Simulation summary

When monoclinic ordered Ba₀.₅Sr₀.₅Bi₂O₆ (P2/m) is calculated with MACE-MPA-0 (machine-learned potential) (remark: without LO-TO splitting), the highest Γ-point phonon frequency is 580 cm^-1.